Computed values

At the RPBE//r2SCAN+rVV10 level, a neutral O atom on N's site in clean InN(0001)-2×2 with In adatoms (1.30 nm² cell) (remark: r2SCAN+rVV10 missed its lab check; the polar slab has an unscreened field) shows a segregation energy from the sixth atomic layer to the second atomic layer (negative if favourable) of -0.63 eV and a segregation energy from the sixth atomic layer to the fourth atomic layer (negative if favourable) of -0.07 eV.

At the RPBE//r2SCAN+rVV10 level, a neutral As atom on N's site in bare GaN(0001)-2×2 surface with Ga adatoms (1.05 nm² supercell) (remark: r2SCAN+rVV10 missed its lab check) shows a segregation energy from the sixth atomic layer to the second atomic layer (negative if favourable) of -1.65 eV.

According to r2SCAN+rVV10, a neutral Te atom on Si's site in hydrogen-covered silicon (110) surface (1.25 nm² supercell) (remark: this method missed its lab check; includes a rearrangement of the surface) has a segregation energy from the sixth atomic layer to the second atomic layer (negative if favourable) of -0.17 eV.

At the r2SCAN+rVV10 level, a neutral Ga atom on Si's site in 4H-SiC(0001̄) with hydrogen surface termination (cell area 0.98 nm²) (remark: this method missed its lab check; a state is metallic, and so sensitive to the k-mesh) shows a segregation energy from the sixth atomic layer to the second atomic layer (negative if favourable) of 0.13 eV and a segregation energy from the sixth atomic layer to the fourth atomic layer (negative if favourable) of 0.02 eV.

At the rev-vdW-DF2//r2SCAN+rVV10 level, a neutral In atom on Ga's site in H-passivated GaN(0001̄) (fractional H surface coverage 0.75, slab supercell with 1.05 nm² surface area per side) (remark: r2SCAN+rVV10 missed its lab check) shows a segregation energy from the sixth atomic layer to the second atomic layer (negative if favourable) of -0.05 eV and a segregation energy from the sixth atomic layer to the fourth atomic layer (negative if favourable) of -0.07 eV.